Relaxed structures from a DFT study of Cd on Zn's site at the Zn core of the 30° Shockley partial in ZnTe (F-43m)

They can include metastable forms and reference structures, such as a clean host or a free molecule. Learned potentials proposed many of the starting structures, and made any amorphous part.

Carriers that the clean core traps (288 Te and 288 Zn atoms, charge -1, net moment 1 μB), relaxed in r2SCAN:
576
Lattice="23.1802 -21.2111 1.0321 21.8721 21.2111 -1.1864 0 0 17.2967" pbc="T T T"
Te 11.876 10.113 -0.566
Zn 14.383 10.989 -0.45
Zn 29.393 11.074 -0.529
Te 29.391 13.697 -0.491
Te 16.929 6.586 -0.389
Te 24.457 6.619 -0.353
Zn 19.424 7.472 -0.352
Zn 26.935 7.525 -0.419
Te 19.411 10.125 -0.38
Te 26.91 10.161 -0.434
Zn 21.908 11.018 -0.377
Te 14.413 13.655 -0.439
Te 21.921 13.666 -0.35
Zn 16.924 14.531 -0.359
Zn 24.42 14.567 -0.383
Zn 24.523 3.975 -0.272
Te 24.459 17.209 -0.308
Zn 19.501 18.089 -0.257
Te 27.199 -0.454 -0.062
Zn 22.234 0.438 -0.075
Zn 29.646 0.45 -0.098
Zn 14.735 0.344 0
Zn 19.901 -3.095 0.107
Zn 27.426 -3.098 0.143
Te 17.428 -3.982 0.171
Te 32.597 -3.897 0.257
Te 15.009 -7.512 0.355
Zn 32.569 -6.582 0.365
Zn 12.474 -3.078 0.354
Zn 10.017 -6.626 0.59
Te 10.001 -4.021 0.643
Zn 35.15 -3.118 0.653
Zn 33.155 0.738 0.711
Te 40.166 -4.023 0.757
Zn 5.09 -3.088 0.812
Te 42.831 -0.463 0.914
Te 5.179 -0.44 0.932
Te 35.451 -0.475 1.002
Zn 40.369 0.447 0.974
Zn 2.734 0.459 1.033
Te 40.55 3.093 1.188
Zn 5.515 3.974 1.28
Zn 35.66 4.076 1.317
Te 35.675 6.696 1.403
Te 33.183 3.238 1.546
Zn 8.107 7.468 1.484
Te 10.688 2.974 1.567
Zn 30.652 7.599 1.615
Te 30.648 10.217 1.625
Zn 13.171 3.899 1.72
Te 13.151 6.573 1.674
Te 28.195 6.647 1.737
Te 15.649 10.118 1.724
Zn 25.657 11.042 1.737
Zn 28.155 14.586 1.687
Zn 28.248 4.008 1.784
Te 20.701 6.607 1.819
Zn 15.652 7.454 1.759
Zn 23.19 7.497 1.806
Te 23.165 10.142 1.783
Zn 18.151 10.999 1.779
Te 18.174 13.655 1.803
Te 25.66 13.681 1.768
Zn 20.678 14.547 1.818
Te 18.286 3.072 1.879
Te 25.79 3.09 1.897
Zn 20.768 3.958 1.9
Te 20.729 17.197 1.896
Zn 23.236 18.106 1.869
Te 31.081 -0.379 2.017
Zn 11.169 0.301 1.982
Te 23.496 -0.452 2.106
Zn 18.501 0.43 2.097
Zn 25.957 0.449 2.081
Te 16.052 -0.471 2.169
Te 26.152 -18.102 2.288
Zn 21.18 -17.213 2.317
Te 21.174 -3.978 2.278
Te 28.748 -3.953 2.323
Zn 16.169 -3.106 2.338
Zn 23.657 -3.097 2.263
Zn 31.242 -3.027 2.334
Te 21.252 -14.566 2.394
Te 28.754 -14.575 2.406
Zn 23.758 -13.68 2.376
Te 23.778 -11.027 2.398
Zn 18.781 -10.141 2.435
Zn 26.284 -10.15 2.417
Te 18.752 -7.504 2.412
Te 26.277 -7.493 2.379
Zn 21.24 -6.622 2.364
Zn 28.784 -6.617 2.427
Zn 16.299 -13.654 2.478
Te 31.302 -11.066 2.506
Te 16.289 -11.024 2.514
Zn 13.757 -6.644 2.532
Te 13.717 -4.028 2.485
Zn 33.808 -10.186 2.609
Te 33.822 -7.504 2.553
Zn 11.28 -10.14 2.681
Te 11.268 -7.523 2.725
Zn 36.344 -6.672 2.752
Te 36.398 -4.007 2.83
Zn 8.807 -3.099 2.849
Te 6.304 -3.996 2.949
Zn 38.928 -3.128 2.923
Te 8.859 -0.474 3.086
Te 39.108 -0.467 3.126
Zn 6.438 0.481 3.089
Zn 44.075 0.452 3.089
Te 1.48 -0.45 3.183
Zn 36.67 0.505 3.176
Te 6.775 3.11 3.447
Zn 39.342 4.009 3.363
Te 36.84 3.13 3.469
Zn 9.365 3.92 3.641
Zn 34.427 7.57 3.583
Zn 31.914 4.091 3.717
Te 9.352 6.591 3.671
Te 31.93 6.71 3.741
Zn 11.872 7.441 3.817
Te 11.88 10.124 3.762
Zn 29.391 11.078 3.8
Te 29.39 13.7 3.837
Te 14.508 3.05 3.938
Te 16.933 6.596 3.939
Zn 26.934 7.523 3.902
Te 19.412 10.129 3.945
Te 26.91 10.16 3.891
Zn 14.387 10.992 3.878
Zn 21.909 11.019 3.948
Te 14.415 13.658 3.89
Zn 24.42 14.568 3.941
Te 29.499 3.123 3.962
Zn 16.995 3.94 4.022
Zn 24.524 3.979 4.046
Te 24.455 6.621 3.97
Zn 19.428 7.477 3.975
Te 21.921 13.667 3.975
Zn 16.926 14.534 3.966
Te 24.458 17.21 4.015
Zn 29.726 0.497 4.133
Te 22.053 3.081 4.077
Zn 19.501 18.09 4.07
Te 27.271 -0.444 4.239
Te 12.355 -0.497 4.311
Te 19.776 -0.455 4.272
Zn 14.788 0.423 4.319
Zn 22.236 0.439 4.251
Te 24.947 -3.97 4.439
Zn 19.907 -3.097 4.432
Te 22.403 -18.109 4.471
Zn 24.922 -17.214 4.458
Te 24.998 -14.562 4.535
Te 22.506 -7.498 4.53
Zn 25.003 -6.622 4.529
Te 17.438 -3.991 4.499
Zn 27.443 -3.093 4.455
Te 17.519 -14.562 4.628
Zn 20.018 -13.674 4.564
Zn 27.518 -13.692 4.571
Te 20.027 -11.03 4.591
Te 27.541 -11.03 4.585
Zn 22.525 -10.147 4.559
Te 30.062 -7.494 4.607
Zn 17.493 -6.626 4.578
Te 32.578 -3.897 4.57
Zn 12.456 -3.106 4.636
Zn 15.036 -10.151 4.689
Zn 30.058 -10.172 4.661
Te 15.013 -7.525 4.683
Zn 32.566 -6.587 4.686
Te 12.538 -11.018 4.822
Zn 10.021 -6.643 4.91
Te 10.003 -4.031 4.982
Zn 35.115 -3.14 4.983
Te 40.164 -4.02 5.082
Zn 5.091 -3.09 5.131
Te 42.822 -0.463 5.242
Te 5.185 -0.442 5.242
Te 35.378 -0.457 5.31
Zn 40.362 0.449 5.302
Zn 10.045 0.302 5.408
Zn 2.738 0.46 5.353
Te 40.545 3.095 5.513
Zn 5.531 3.97 5.621
Zn 35.689 4.091 5.661
Te 35.675 6.705 5.732
Zn 33.173 0.728 5.833
Te 10.585 2.967 5.809
Zn 8.116 7.451 5.843
Te 33.179 3.286 5.902
Zn 30.667 7.573 5.918
Te 30.655 10.196 5.939
Te 13.126 6.522 5.999
Zn 28.146 14.58 6.016
Zn 13.134 3.817 6.054
Zn 28.242 4.011 6.12
Te 20.704 6.607 6.144
Te 28.199 6.646 6.059
Zn 15.626 7.431 6.086
Zn 23.191 7.496 6.131
Te 15.639 10.103 6.05
Te 23.164 10.14 6.107
Zn 18.143 10.992 6.104
Zn 25.655 11.036 6.061
Te 18.17 13.651 6.128
Te 25.654 13.674 6.091
Zn 20.675 14.546 6.143
Te 18.294 3.071 6.207
Te 25.79 3.087 6.217
Zn 20.774 3.959 6.225
Te 20.728 17.197 6.221
Zn 23.238 18.106 6.194
Te 23.518 -0.45 6.422
Te 30.964 -0.439 6.385
Zn 18.504 0.428 6.414
Zn 25.988 0.447 6.381
Te 16.056 -0.465 6.484
Te 26.161 -18.103 6.613
Zn 21.178 -17.212 6.642
Te 21.181 -3.976 6.603
Zn 16.156 -3.105 6.648
Zn 23.665 -3.095 6.585
Te 21.249 -14.566 6.718
Te 28.759 -14.579 6.738
Zn 23.756 -13.68 6.699
Te 23.776 -11.028 6.721
Zn 26.282 -10.152 6.739
Te 18.754 -7.502 6.739
Te 26.273 -7.495 6.702
Zn 21.243 -6.62 6.688
Zn 28.779 -6.628 6.75
Te 28.74 -3.963 6.65
Zn 31.253 -3.107 6.691
Zn 16.305 -13.652 6.806
Te 31.303 -11.076 6.841
Te 16.29 -11.024 6.841
Zn 18.783 -10.14 6.76
Zn 13.753 -6.63 6.846
Te 13.702 -4.014 6.8
Zn 33.805 -10.183 6.935
Te 33.819 -7.501 6.878
Zn 11.282 -10.143 7.003
Te 11.268 -7.524 7.052
Zn 36.34 -6.667 7.077
Te 36.388 -3.997 7.154
Zn 8.767 -3.062 7.153
Zn 38.923 -3.129 7.247
Te 6.287 -4.008 7.274
Te 39.089 -0.467 7.448
Zn 6.479 0.393 7.409
Zn 44.072 0.451 7.416
Te 8.872 -0.508 7.545
Te 1.483 -0.449 7.506
Zn 36.654 0.498 7.501
Zn 39.345 4.008 7.693
Te 6.761 3.058 7.783
Te 36.84 3.123 7.806
Zn 34.429 7.574 7.918
Zn 9.352 3.789 7.986
Te 9.361 6.511 8.013
Zn 31.894 4.119 8.091
Te 31.925 6.727 8.075
Zn 11.861 7.43 8.134
Te 11.875 10.115 8.082
Zn 29.397 11.064 8.118
Zn 26.936 7.523 8.228
Te 26.911 10.158 8.214
Zn 14.381 10.993 8.201
Te 14.408 13.663 8.216
Te 29.393 13.689 8.156
Te 14.492 3.01 8.265
Te 29.491 3.12 8.297
Zn 16.969 3.925 8.337
Te 16.929 6.585 8.259
Te 24.458 6.618 8.293
Zn 19.424 7.471 8.296
Te 19.411 10.125 8.268
Zn 21.908 11.017 8.271
Te 21.921 13.665 8.298
Zn 16.921 14.536 8.289
Zn 24.42 14.566 8.265
Te 24.46 17.209 8.34
Te 22.054 3.079 8.401
Zn 24.525 3.975 8.372
Zn 19.495 18.092 8.392
Te 12.338 -0.552 8.506
Zn 29.679 0.498 8.53
Te 19.773 -0.453 8.593
Te 27.242 -0.453 8.574
Zn 14.734 0.343 8.648
Zn 22.239 0.437 8.565
Te 22.4 -18.11 8.795
Zn 24.92 -17.216 8.778
Te 17.428 -3.983 8.818
Te 24.944 -3.975 8.764
Zn 19.902 -3.096 8.753
Zn 27.44 -3.104 8.789
Te 24.994 -14.562 8.857
Zn 20.018 -13.676 8.89
Zn 27.511 -13.689 8.892
Te 20.026 -11.032 8.916
Te 27.537 -11.027 8.908
Zn 22.525 -10.149 8.884
Te 22.505 -7.501 8.854
Te 30.057 -7.49 8.932
Zn 17.489 -6.619 8.902
Zn 25.002 -6.627 8.855
Te 32.581 -3.909 8.918
Te 17.518 -14.564 8.956
Zn 30.053 -10.162 8.981
Zn 15.036 -10.143 9.013
Te 15.008 -7.517 9.002
Zn 32.567 -6.6 9.019
Zn 12.474 -3.081 9.003
Te 12.539 -11.016 9.147
Zn 10.017 -6.63 9.238
Te 10.001 -4.024 9.291
Zn 35.12 -3.131 9.319
Te 40.157 -4.017 9.407
Zn 5.09 -3.087 9.46
Te 42.804 -0.46 9.564
Te 5.181 -0.44 9.58
Zn 40.336 0.448 9.637
Te 35.366 -0.452 9.651
Zn 2.736 0.459 9.68
Te 40.541 3.094 9.843
Zn 5.516 3.974 9.928
Zn 35.685 4.087 10.003
Te 35.672 6.702 10.063
Zn 8.107 7.467 10.133
Zn 33.165 0.728 10.217
Te 10.688 2.974 10.215
Te 33.174 3.287 10.246
Te 13.151 6.573 10.322
Zn 30.663 7.575 10.261
Te 30.653 10.197 10.267
Zn 28.155 14.585 10.332
Zn 13.171 3.899 10.368
Te 28.196 6.647 10.386
Zn 15.652 7.454 10.407
Te 15.649 10.118 10.371
Te 23.166 10.141 10.43
Zn 18.151 11 10.426
Zn 25.657 11.04 10.384
Te 18.174 13.655 10.448
Te 25.66 13.679 10.415
Te 18.287 3.07 10.526
Te 25.785 3.086 10.544
Zn 20.769 3.956 10.547
Zn 28.235 4.014 10.46
Te 20.702 6.605 10.467
Zn 23.19 7.495 10.454
Zn 20.678 14.547 10.465
Te 20.73 17.197 10.54
Zn 23.236 18.106 10.515
Zn 11.17 0.301 10.63
Te 23.501 -0.454 10.745
Te 30.953 -0.445 10.726
Zn 18.502 0.428 10.742
Zn 25.965 0.445 10.717
Te 16.053 -0.472 10.815
Te 26.153 -18.102 10.935
Te 21.174 -3.979 10.924
Zn 23.658 -3.099 10.909
Zn 21.175 -17.214 10.968
Te 21.247 -14.567 11.043
Zn 23.755 -13.682 11.025
Te 23.775 -11.03 11.047
Te 26.271 -7.499 11.029
Zn 21.239 -6.623 11.012
Te 28.734 -3.968 10.982
Zn 16.168 -3.107 10.985
Zn 31.247 -3.115 11.038
Te 28.754 -14.575 11.054
Zn 16.301 -13.652 11.133
Zn 26.281 -10.155 11.066
Zn 18.78 -10.142 11.084
Te 18.751 -7.504 11.06
Zn 28.777 -6.634 11.082
Te 13.717 -4.031 11.132
Te 31.301 -11.067 11.155
Te 16.287 -11.023 11.164
Te 33.82 -7.504 11.208
Zn 13.756 -6.647 11.18
Zn 33.808 -10.187 11.259
Zn 11.281 -10.147 11.33
Te 11.267 -7.529 11.372
Zn 36.337 -6.655 11.406
Te 36.379 -3.984 11.495
Zn 8.807 -3.1 11.496
Te 6.304 -3.997 11.595
Zn 38.915 -3.123 11.574
Te 8.86 -0.475 11.733
Zn 6.439 0.481 11.736
Zn 44.075 0.452 11.728
Te 39.058 -0.461 11.783
Te 1.48 -0.45 11.826
Zn 36.605 0.496 11.901
Zn 39.331 4.007 12.021
Te 6.776 3.11 12.095
Te 36.828 3.128 12.151
Zn 9.366 3.92 12.289
Te 9.352 6.591 12.32
Zn 34.423 7.57 12.253
Te 31.923 6.715 12.408
Te 11.88 10.123 12.411
Zn 29.391 11.077 12.438
Zn 31.899 4.097 12.457
Zn 11.873 7.44 12.465
Te 26.91 10.159 12.538
Zn 14.387 10.993 12.524
Te 14.416 13.659 12.534
Te 29.39 13.699 12.48
Te 14.508 3.05 12.586
Te 29.483 3.122 12.626
Te 16.933 6.594 12.586
Te 24.455 6.618 12.617
Zn 19.429 7.476 12.623
Zn 26.934 7.522 12.556
Te 19.412 10.128 12.592
Zn 21.91 11.019 12.595
Te 21.922 13.667 12.621
Zn 16.927 14.534 12.611
Zn 24.421 14.568 12.588
Te 22.052 3.079 12.725
Zn 16.996 3.938 12.67
Zn 24.524 3.976 12.701
Te 24.458 17.21 12.661
Zn 19.503 18.09 12.713
Te 19.775 -0.456 12.916
Te 27.225 -0.453 12.898
Zn 22.236 0.438 12.893
Zn 29.667 0.503 12.861
Te 12.356 -0.498 12.959
Zn 14.79 0.423 12.966
Te 22.403 -18.11 13.117
Zn 24.922 -17.215 13.105
Te 17.436 -3.992 13.147
Te 24.935 -3.977 13.089
Zn 19.906 -3.098 13.079
Zn 27.429 -3.102 13.118
Te 24.997 -14.562 13.183
Zn 20.014 -13.677 13.215
Zn 27.518 -13.694 13.219
Te 20.023 -11.032 13.24
Te 27.54 -11.032 13.234
Zn 22.521 -10.151 13.208
Te 22.5 -7.503 13.178
Zn 17.492 -6.627 13.227
Zn 24.996 -6.628 13.18
Te 17.514 -14.564 13.282
Zn 15.035 -10.151 13.341
Zn 30.058 -10.174 13.311
Te 15.012 -7.526 13.332
Te 30.06 -7.498 13.26
Zn 32.566 -6.588 13.344
Te 32.586 -3.902 13.251
Zn 12.456 -3.106 13.284
Te 12.537 -11.018 13.475
Zn 10.021 -6.644 13.557
Te 10.003 -4.031 13.629
Te 40.168 -4.022 13.721
Zn 35.124 -3.054 13.661
Zn 5.091 -3.09 13.777
Te 42.83 -0.464 13.878
Te 5.186 -0.442 13.888
Zn 40.371 0.448 13.932
Te 35.249 -0.399 14.023
Zn 2.739 0.46 13.997
Zn 10.045 0.302 14.055
Te 40.549 3.093 14.16
Zn 5.531 3.97 14.269
Zn 35.644 4.08 14.353
Te 35.671 6.699 14.393
Te 10.586 2.966 14.457
Zn 8.116 7.45 14.492
Te 33.159 3.261 14.599
Te 13.127 6.521 14.647
Zn 30.652 7.597 14.572
Te 30.648 10.216 14.585
Zn 13.135 3.817 14.702
Te 28.194 6.645 14.711
Zn 15.627 7.43 14.733
Te 15.64 10.101 14.695
Zn 25.655 11.037 14.709
Te 25.654 13.674 14.739
Zn 28.146 14.58 14.661
Zn 28.245 4.006 14.805
Te 20.704 6.606 14.792
Zn 23.192 7.495 14.78
Te 23.165 10.14 14.755
Zn 18.143 10.992 14.751
Te 18.171 13.65 14.774
Zn 20.676 14.545 14.79
Zn 23.239 18.105 14.84
Te 18.294 3.071 14.855
Te 25.786 3.088 14.871
Zn 20.774 3.957 14.874
Te 20.73 17.196 14.866
Te 30.888 -0.452 15.04
Zn 25.959 0.448 15.045
Te 16.057 -0.465 15.132
Te 23.496 -0.453 15.072
Zn 18.506 0.427 15.061
Zn 23.656 -3.098 15.236
Te 26.162 -18.103 15.259
Zn 21.177 -17.213 15.289
Zn 23.754 -13.682 15.347
Zn 21.239 -6.623 15.338
Te 21.173 -3.979 15.252
Te 28.721 -3.976 15.305
Zn 16.157 -3.104 15.296
Zn 31.224 -3.091 15.349
Zn 33.189 0.738 15.339
Te 21.248 -14.567 15.366
Te 28.759 -14.579 15.386
Te 23.773 -11.031 15.37
Zn 26.279 -10.157 15.388
Zn 18.78 -10.142 15.41
Te 18.751 -7.505 15.388
Te 26.266 -7.502 15.352
Zn 28.77 -6.635 15.401
Te 13.702 -4.012 15.448
Zn 16.296 -13.655 15.461
Te 31.304 -11.077 15.491
Te 16.289 -11.026 15.491
Te 33.823 -7.503 15.529
Zn 13.754 -6.628 15.494
Zn 33.806 -10.183 15.585
Zn 11.28 -10.137 15.654
Te 11.268 -7.518 15.7
Zn 36.344 -6.664 15.72
Te 36.406 -4.002 15.792
Zn 8.767 -3.062 15.8
Te 6.286 -4.008 15.921
Zn 38.937 -3.131 15.892
Te 39.145 -0.477 16.082
Zn 6.477 0.392 16.057
Zn 36.696 0.424 16.132
Zn 44.079 0.451 16.056
Te 8.871 -0.508 16.192
Te 1.488 -0.45 16.15
Zn 39.332 3.999 16.338
Te 6.761 3.057 16.432
Te 36.851 3.084 16.451
Zn 9.352 3.789 16.634
Zn 34.421 7.586 16.569
Te 9.361 6.51 16.661
Te 31.909 6.781 16.728
Zn 31.919 4.185 16.75
Zn 11.861 7.428 16.783
Te 14.493 3.011 16.914
Te 29.517 3.108 16.946
Zn 16.969 3.926 16.985
Te 22.052 3.08 17.052
Te 12.339 -0.55 17.154
Te 19.769 -0.453 17.245
Te 22.403 -18.11 17.44
Zn 24.922 -17.216 17.425
Te 24.934 -3.98 17.414
Te 24.995 -14.562 17.505
Zn 20.016 -13.679 17.538
Zn 27.512 -13.688 17.54
Zn 22.523 -10.152 17.533
Te 22.501 -7.505 17.503
Zn 24.997 -6.629 17.505
Te 17.519 -14.57 17.603
Te 20.025 -11.035 17.565
Te 27.539 -11.026 17.556
Zn 30.054 -10.158 17.629
Te 30.062 -7.487 17.579
Zn 17.49 -6.617 17.551
Zn 15.037 -10.138 17.662
Te 12.54 -11.003 17.797
